PET-MAD-S 1.6 (machine-learned potential) predicts that LiAgCl2 (space group P-4m2) has a V/N of 23.4 A^3/atom.